Calculated properties

Q: What does r²SCAN on HSE06 geometries give for silicon substituting for hafnium adjacent to tin substituting for hafnium (Si(Hf)–Sn(Hf)) in baddeleyite-type hafnium dioxide (charge +1, spin 1/2, about C1 symmetry, nucleus: Hf with 7 O at 2.02 to 2.28 Å, 2.15 Å from the atom with the most spin)?
A: The integrated spin magnetization in the atom's Voronoi volume is -0.004 electrons.

Q: What does PBEsol on HSE06 geometries give for manganese substituting for gallium adjacent to tin substituting for gallium (Mn(Ga)–Sn(Ga)) in wurtzite gallium mononitride (charge 0, spin 5/2, about C1 symmetry, nucleus: Mn with 4 N at 2.05 to 2.09 Å, part of the defect and with the most spin)?
A: The integrated spin magnetization in the atom's Voronoi volume is 4.333 electrons.

Task: estimate the r²SCAN on HSE06 geometries result for F on O's site next to Hf on Si's site in α-quartz SiO2 [P3221] (charge 0, spin 1/2, about C1 symmetry, nucleus: Si with 3 O at 1.61 to 1.62 Å, with the most spin) (remark: this charge is never the stable one).
Answer: integrated spin magnetization in the atom's Voronoi volume 0.470 electrons

Q: What does DD-PBE0 on HSE06 geometries give for cadmium substituting for silicon (Cd(Si)) in 4H-carborundum (4H polytype, charge -1, spin 1/2, on the hexagonal site of Si, about C1 symmetry, nucleus: Si with 4 C at 1.84 to 1.89 Å, 1.84 Å from the atom with the most spin, mean of 2 alike)?
A: The integrated spin magnetization in the atom's Voronoi volume is 0.003 electrons.

Task: estimate the HSE06 result for hafnium substituting for silicon adjacent to an interstitial oxygen atom (Hf(Si)–O(i)) in β-trisilicon tetranitride [No. 176] (charge -1, spin 1/2, about C1 symmetry, nucleus: Si with 4 N at 1.70 to 1.74 Å, 2.98 Å from the atom with the most spin) (remark: this charge is never the stable one).
Answer: integrated spin magnetization in the atom's Voronoi volume 0.008 electrons, s-projected spin magnetization within the atom's PAW sphere -0.002 electrons, PAW-sphere p spin population of the atom -0.002 electrons and d-orbital spin population in the atom's PAW sphere 0.007 electrons

Task: estimate the PBEsol on HSE06 geometries result for tantalum substituting for hafnium adjacent to yttrium substituting for zirconium (Ta(Hf)–Y(Zr)) in hafnium zirconate [No. 7] (polar orthorhombic phase, Hf and Zr in alternate (001) planes, charge -1, spin 1/2, about C1 symmetry, nucleus: Y with 7 O at 2.19 to 2.37 Å, part of the defect, 3.71 Å from the atom with the most spin).
Answer: integrated spin magnetization in the atom's Voronoi volume 0.001 electrons

Task: estimate the HSE06 result for phosphorus substituting for silicon adjacent to yttrium substituting for hafnium (P(Si)–Y(Hf)) in hafnon (hafnium(IV) silicate) (charge +1, spin 1/2, about Cs symmetry, nucleus: Hf with 8 O at 2.05 to 2.27 Å, 2.25 Å from the atom with the most spin).
Answer: integrated spin magnetization in the atom's Voronoi volume -0.009 electrons, PAW-sphere p spin population of the atom -0.001 electrons and d-orbital spin population in the atom's PAW sphere -0.009 electrons

Task: estimate the DD-PBE0 on HSE06 geometries result for Se on P's site next to a vacancy of In in zinc-blende InP [F-43m] (charge -1, spin 1/2, about Cs symmetry, nucleus: P with 3 In at 2.51 to 2.53 Å, 4.02 Å from the atom with the most spin, mean of 2 alike).
Answer: integrated spin magnetization in the atom's Voronoi volume 0.029 electrons

Task: estimate the r²SCAN on HSE06 geometries result for zinc at a substitutional site adjacent to an interstitial cobalt atom (Zn(Si)–Co(i)) in diamond cubic elemental silicon [No. 227] (charge -1, spin 1, about C3v symmetry, nucleus: Si with 4 Si at 2.35 to 2.36 Å, 4.6 Å from the atom with the most spin, mean of 3 alike).
Answer: integrated spin magnetization in the atom's Voronoi volume 0.008 electrons

Task: estimate the PBEsol on HSE06 geometries result for germanium substituting for lanthanum adjacent to the oxygen self-interstitial (Ge(La)–O(i)) in hexagonal lanthanum(III) oxide (charge 0, spin 1/2, about C1 symmetry, nucleus: La with 8 O at 2.39 to 2.82 Å, 2.82 Å from the atom with the most spin, mean of 2 alike) (remark: this charge is never the stable one).
Answer: integrated spin magnetization in the atom's Voronoi volume -0.006 electrons

Task: estimate the r²SCAN on HSE06 geometries result for Ag on Zn's site next to a vacancy of O in wurtzite ZnO [P63mc] (charge 0, spin 1/2, about Cs symmetry, nucleus: Ag with 3 O at 2.33 to 2.34 Å, part of the defect and with the most spin) (remark: this charge is never the stable one).
Answer: integrated spin magnetization in the atom's Voronoi volume 0.172 electrons

Task: estimate the PBEsol on HSE06 geometries result for osmium substituting for aluminum (Os(Al)) in alpha-aluminium oxide [No. 167] (charge +2, spin 3/2, about C3 symmetry, nucleus: Os with 6 O at 1.91 to 1.96 Å, part of the defect and with the most spin).
Answer: integrated spin magnetization in the atom's Voronoi volume 1.862 electrons

Q: What does PBEsol on HSE06 geometries give for lithium substituting for gallium adjacent to zirconium substituting for gallium (Li(Ga)–Zr(Ga)) in monoclinic gallia (charge +1, spin 1, on the Ga site with 4 O at a mean 1.84 Å and the Ga site with 6 O at a mean 2.00 Å, about C1 symmetry, nucleus: Zr with 6 O at 2.03 to 2.17 Å, part of the defect, 4.85 Å from the atom with the most spin)?
A: The integrated spin magnetization in the atom's Voronoi volume is 0.000 electrons.

Q: What does PBEsol on HSE06 geometries give for Cl on O's site next to F on O's site in monoclinic ZrO2 [P21/c] (charge +1, spin 1/2, on the O site with 3 Zr at a mean 2.09 Å and the O site with 3 Zr at a mean 2.09 Å, about C1 symmetry, nucleus: Zr with 5 O at 2.11 to 2.21 Å, 1 F at 2.30 Å and 1 Cl at 2.45 Å, with the most spin)?
A: The integrated spin magnetization in the atom's Voronoi volume is 0.343 electrons.

Task: estimate the PBEsol on HSE06 geometries result for Bi on Y's site in cubic Y2O3 [Ia-3] (charge -1, spin 1/2, on the Y site with 6 O at a mean 2.28 Å, about C3 symmetry, nucleus: Y with 6 O at 2.19 to 2.38 Å, 3.56 Å from the atom with the most spin, mean of 3 alike) (remark: this charge is never the stable one).
Answer: integrated spin magnetization in the atom's Voronoi volume 0.002 electrons

Q: What does r²SCAN on HSE06 geometries give for Al on Si's site next to P on Si's site in ZrSiO4 [I41/amd] (charge +1, spin 1/2, about Cs symmetry, nucleus: Si with 4 O at 1.62 to 1.63 Å, 3.54 Å from the atom with the most spin, mean of 2 alike)?
A: The integrated spin magnetization in the atom's Voronoi volume is -0.001 electrons.

Q: What does HSE06 give for a phosphorus-on-gallium antisite defect (P(Ga)) in zinc-blende gallium monophosphide [No. 216] (charge +1, spin 1/2, about C3v symmetry, nucleus: P with 1 P at 2.25 Å and 3 Ga at 2.39 to 2.43 Å, 3.92 Å from the atom with the most spin, mean of 3 alike)?
A: The integrated spin magnetization in the atom's Voronoi volume is 0.059 electrons, the s-projected spin magnetization within the atom's PAW sphere is 0.002 electrons, the PAW-sphere p spin population of the atom is 0.023 electrons and the d-orbital spin population in the atom's PAW sphere is 0.003 electrons.

Q: What does PBEsol on HSE06 geometries give for phosphorus substituting for germanium adjacent to phosphorus substituting for silicon (P(Ge)–P(Si)) in zinc-blende GeSi (an ordered alloy, charge +1, spin 1/2, about C3v symmetry, nucleus: Si with 4 Ge at 2.39 to 2.40 Å, 3.87 Å from the atom with the most spin, mean of 3 alike)?
A: The integrated spin magnetization in the atom's Voronoi volume is 0.021 electrons.

Q: What does PBEsol on HSE06 geometries give for an interstitial hydrogen atom (H(i)) in diamond-cubic germanium [No. 227] (at the measured lattice, charge 0, spin 1/2, about D3d symmetry, nucleus: Ge with 4 Ge at 2.45 Å, 6.95 Å from the atom with the most spin, mean of 6 alike) (remark: this charge is never the stable one; probably depends on the cell's size)?
A: The integrated spin magnetization in the atom's Voronoi volume is 0.004 electrons.

Q: What does DD-PBE0 on HSE06 geometries give for gallium substituting for tin adjacent to an interstitial hydrogen atom (Ga(Sn)–H(i)) in rutile tin(IV) oxide (charge +1, spin 1/2, about C1 symmetry, nucleus: Sn with 6 O at 2.06 to 2.07 Å, 4.77 Å from the atom with the most spin)?
A: The integrated spin magnetization in the atom's Voronoi volume is 0.000 electrons.

Task: estimate the r²SCAN on HSE06 geometries result for Al on C's site next to Sn on C's site in C [Fd-3m] (charge 0, spin 1/2, about Cs symmetry, nucleus: C with 4 C at 1.50 to 1.55 Å, 4.33 Å from the atom with the most spin, mean of 2 alike).
Answer: integrated spin magnetization in the atom's Voronoi volume 0.016 electrons

Q: What does PBEsol on HSE06 geometries give for sodium substituting for gallium (Na(Ga)) in zinc-blende gallium monoarsenide [No. 216] (charge -1, spin 1/2, about C3v symmetry, nucleus: Ga with 4 As at 2.44 to 2.46 Å, 2.44 Å from the atom with the most spin, mean of 3 alike)?
A: The integrated spin magnetization in the atom's Voronoi volume is 0.006 electrons.

Task: estimate the HSE06 result for cobalt substituting for boron (Co(B)) in cubic boron nitride (charge 0, spin 1, about Cs symmetry, nucleus: B with 4 N at 1.53 to 1.58 Å, 2.6 Å from the atom with the most spin, mean of 2 alike).
Answer: integrated spin magnetization in the atom's Voronoi volume 0.006 electrons, s-projected spin magnetization within the atom's PAW sphere 0.001 electrons and PAW-sphere p spin population of the atom 0.001 electrons